Computed values

Q: What does PBE+D3 give for a neutral Mg-on-La antisite (10-fold site) in La4MgOS6 in P63mc (24-atom cell, from the pure elements) (remark: doubtful: it includes the strain energy of another functional's geometry)?
A: The ΔEf is 4.22 eV.

Q: What does MACE-MPA-0 (machine-learned potential) give for the (100) surface of Si3GeSn2 in Imm2 (4.1 Å film, hydrogen-capped)?
A: The E_surf with the bulk solid and H2 molecules as reference states is 0.167 J m⁻².

Q: What does PBE+D3(BJ) give for In4SeS3 in R3m?
A: The cell volume per atom is 27.0 Å^3/atom.

Task: estimate the r2SCAN meta-GGA result for phosphorus substituting for nitrogen in WC-type niobium nitride (1 in 18).
Answer: density of states within about 0.4 eV of the Fermi energy 0.112 states/eV per atom

Q: What does r2SCAN+D3(BJ) give for a neutral phosphorus vacancy (site 1 of 3) in InGaPAs in P1 (24-atom cell, from the pure elements) (remark: doubtful: it includes the strain energy of another functional's geometry)?
A: The ΔEf is 2.92 eV.

Task: estimate the r2SCAN meta-GGA result for titanium substituting for scandium (site 3 of 3) in ScAlN2 in Cm (1 in 6).
Answer: lattice parameter a 17.56 Å, lattice constant b 3.319 Å, c-axis lattice parameter 4.967 Å, average of the 4 shortest interatomic distances from the doping site 2.018 Å and change in average atomic volume -1.520 %

Task: estimate the mBJ result for Sc3AlIn2N6 in C2/m (remark: doubtful).
Answer: harmonic mean of the directional hole effective masses 0.668 m0

Q: What does r2SCAN meta-GGA give for ScInN2 in P2/m?
A: The cell volume per atom is 12.1 Å^3/atom.

Task: estimate the LAK result for HfZrN2 in C2/m.
Answer: density of states within about 0.4 eV of the Fermi energy 0.300 states/eV per atom

Q: What does DFT (PBE) give for the (0001) β-tin nitride surface (8.6 Å film)?
A: The surface formation energy is 1.43 J m⁻².

Task: estimate the BLYP result for the (110) half-Heusler MnPtSb surface (11.0 Å film).
Answer: net magnetic moment μ 1.34 μ_B/atom

Q: What does PET-OMAD-S (machine-learned potential) give for a neutral Pd-on-Si antisite (next to 4 Pd, 2 Pt and 2 Si) in PtPdSi2 in Pmc21 (32-atom cell, from the pure elements)?
A: The ΔEf is 0.62 eV.